N12 predicts that CaScNi2Ga2 (P-3m1) has a heat of formation of -0.53 eV atom⁻¹.

HSE06 gives Mo5Al (Cmmm, orthorhombic) a bulk modulus B_0 of 253 GPa.

r²SCAN+D3(BJ)-ATM predicts that BaLuO6Br (P312, trigonal) has a lowest zone-centre optic mode frequency (negative when imaginary) of 28.43 cm-1, a mean clamped-ion dielectric constant of 3.571 and a mean long-wavelength refractive index of 1.890.

r2SCAN gives tellurium dioxide (Fdd2, orthorhombic) a unit-cell parameter b of 10.39 Å, a length of lattice vector c of 4.496 Å, a mass per unit volume of 5.530 g/cm3 and an average nearest-neighbour interatomic distance of 1.885 Å. Measurements on TeO2 (tetragonal, P41212) find a density of 5.99 g/cm³ (298 K, X-ray density).

HSE06 predicts that GaBNAs (Pmc2_1, orthorhombic) has a heat of formation of -0.18 eV atom⁻¹.

SevenNet-0 (machine-learned potential) gives Rb3LaI6 (C2/m, monoclinic) (remark: without LO-TO splitting) a top zone-centre optical mode of 116 cm-1.

PBEsol on HSE06 bands with spin–orbit coupling gives B4P2AsSb (P-4m2, tetragonal) (-4.5% uniaxial deformation along [001]) (remark: doubtful) an electron mobility averaged over all directions at 300 K of 1640 cm² V⁻¹ s⁻¹, an electron mobility along the stress direction at 300 K of 291.0 cm² V⁻¹ s⁻¹ and an average μ_e perpendicular to the stress direction at T = 300 K of 2315 cm² V⁻¹ s⁻¹.

r2SCAN gives NiGaSn (F-43m) a bulk modulus B_0 of 107 GPa.

LDA gives ordered Ga0.2Al0.8As (Cm, monoclinic) a heat of formation of -0.46 eV atom⁻¹.

LDA predicts that Y2NS (R3m) has a N(E) within ~0.2 eV of E_F of 0.463 states/eV per atom and a mean magnitude of the group velocity on the Fermi surface of 3.671 10⁵ m/s.

PBEsol gives Cu2MnZrS4 (Fmm2, orthorhombic) a net magnetization of 0.00 μ_B/atom.

PBEsol predicts that Nb4RuAlN2 (P-6m2, hexagonal) has a heat of formation of -0.73 eV atom⁻¹.

LDA predicts that Ta2BP (P6_3/mmc, hexagonal) has a N(E) within ~0.2 eV of E_F of 0.230 states/eV per atom.

PBEsol gives Mg6SiAl (P4/mmm, tetragonal) a lowest zone-centre optic mode frequency (negative when imaginary) of 128.2 cm-1, a phonon contribution to the basal-plane electrical resistivity at 300 K of 8.368 μΩ cm, a phonon resistivity ρ_ph parallel to c at T = 300 K of 10.41 μΩ cm, an electron-phonon coupling strength λ of 0.411 and an electron MFP at 300 K of 12.08 nm.

rVV10 gives WPtS3Se (P3m1, trigonal) a lowest zone-centre optic mode frequency (negative when imaginary) of 28.12 cm-1.

r2SCAN predicts that LaTlS2 (R3m, rhombohedral) has a harmonic mean of the directional hole effective masses of 0.482 m₀.